DFT results

r2SCAN run on Ti2V4Si3C3 in C2/c, #15 finished: unscreened plasma energy of the conduction electrons = 3.27 eV, smallest principal Drude plasma energy ħω_p = 1.84 eV, lowest plasmon energy = 21.11 eV, fraction of incident sunlight absorbed by an opaque specimen = 46 %, visible light transmittance of a 10 nm film = 26 %, hyperbolic bandwidth = 0.00 eV
r2SCAN run on Pt5Cu3 in R-3m finished: unscreened plasma energy of the conduction electrons = 6.71 eV, plasmonic figure of merit −ε′/ε″ at 633 nm = 0.95, fraction of incident sunlight absorbed by an opaque specimen = 24 %, visible light transmittance of a 10 nm film = 24 %, average interband ε₂ between 800 and 2500 nm = 44
r2SCAN run on intermetallic LaAuZn2Al in Imm2, #44 finished: unscreened plasma energy of the conduction electrons = 4.85 eV, smallest principal Drude plasma energy ħω_p = 4.27 eV, lowest plasmon energy = 12.38 eV, plasmonic figure of merit −ε′/ε″ at 633 nm = 0.33, fraction of incident sunlight absorbed by an opaque specimen = 37 %, visible light transmittance of a 10 nm film = 28 %
r2SCAN run on Ba2Ga3Ge in Fmmm finished: unscreened plasma energy of the conduction electrons = 1.66 eV, smallest principal Drude plasma energy ħω_p = 1.30 eV, lowest plasmon energy = 10.95 eV, fraction of incident sunlight absorbed by an opaque specimen = 56 %, visible light transmittance of a 10 nm film = 35 %, hyperbolic bandwidth = 0.00 eV
r2SCAN run on Ni8Ge2B3 in Pmmn, #59 finished: unscreened plasma energy of the conduction electrons = 2.84 eV, smallest principal Drude plasma energy ħω_p = 2.62 eV, lowest plasmon energy = 22.03 eV, plasmonic figure of merit −ε′/ε″ at 633 nm = 0.09, fraction of incident sunlight absorbed by an opaque specimen = 42 %, visible light transmittance of a 10 nm film = 22 %
r2SCAN run on intermetallic Mg3In2Sn in Cmmm, #65 finished: unscreened plasma energy of the conduction electrons = 8.45 eV, smallest principal Drude plasma energy ħω_p = 7.95 eV, lowest plasmon energy = 11.82 eV, plasmonic figure of merit −ε′/ε″ at 633 nm = 1.1, fraction of incident sunlight absorbed by an opaque specimen = 14 %, visible light transmittance of a 10 nm film = 17 %
r2SCAN run on vanadium ruthenium carbide (V2RuC) in R-3m, #166 finished: unscreened plasma energy of the conduction electrons = 5.31 eV, smallest principal Drude plasma energy ħω_p = 3.53 eV, lowest plasmon energy = 11.94 eV, plasmonic figure of merit −ε′/ε″ at 633 nm = 0.13, fraction of incident sunlight absorbed by an opaque specimen = 33 %, visible light transmittance of a 10 nm film = 13 %
r2SCAN run on intermetallic Ag3Zn2 in Fdd2, #43 finished: unscreened plasma energy of the conduction electrons = 7.10 eV, smallest principal Drude plasma energy ħω_p = 6.72 eV, plasmonic figure of merit −ε′/ε″ at 633 nm = 0.78, fraction of incident sunlight absorbed by an opaque specimen = 23 %, visible light transmittance of a 10 nm film = 20 %, hyperbolic bandwidth = 0.00 eV